DFT results

ScNiC₂ (P4/nmm, No. 129), structure optimized with r2SCAN / PBEsol + Boltzmann transport with a constant relaxation time (remark: the same calculation in r2SCAN missed its lab check on Hall coefficients for a constant mean free path; the mean Hall coefficient's sign depends on the scattering that is assumed) / low-field Hall coefficient R_0 for H ∥ a at T = 295 K 0.577 ×10⁻¹⁰ m³/C / weak-field ordinary Hall constant at 295 K for a c-axis field (positive if hole-like) 0.829 ×10⁻¹⁰ m³/C / low-field ordinary Hall constant at 295 K, averaged over field directions (positive if hole-like) 0.661 ×10⁻¹⁰ m³/C